Calculated properties

ZrAl3-type MnPd3 was studied in LAK, where its magnetic moment per atom equals 1.26 μ_B/atom.
MgFe4As10 [R3m] was studied in PBE, where its volume equals 20.4 Å³/atom.
Within PBE, Ge1 Ti1 Zr2 [R-3m, #166] (remark: not the ground state) is found to have a magnetic moment per atom of 0.00 μ_B/atom.
Cs1 Li1 N2 Sn1 [P-4m2, #115] ((001) plane strained biaxially by +1%) was studied in PET-OMat-S (machine-learned potential), where its volume equals 20.1 Å³/atom.
ordered GaSe0.75S0.25 [R3m, #160] ((0001) plane strained biaxially by -0.8%) was studied in PBE+D3(BJ), where its ε_⊥ (normal to the (0001) plane) equals 0.485 %.
fluorite-type BaF2 was studied in revPBE, where its lowest Γ-point phonon frequency excluding acoustic modes (imaginary reported as negative) equals 150.6 cm⁻¹.
Eu3 Ga1 O1 [Pm-3m, #221] was studied in r²SCAN+rVV10 (remark: doubtful), where its average DOS within approximately ±0.2 eV of the Fermi level equals 1.635 states/eV per atom and its spin polarization P close to the Fermi level equals 46.85 %.
Fe5 Ni1 [P-6m2, #187] (cell parameters taken from Ru5Ni) was studied in PBEsol, where its average nearest-neighbor distance at the 12-coordinate Fe site equals 2.635 angstrom.